Simulation summary

monoclinic SbTe2 (C2/m) / SevenNet-0+D3(BJ) (machine-learned potential) (remark: without LO-TO splitting) / top optical phonon: 142 cm⁻¹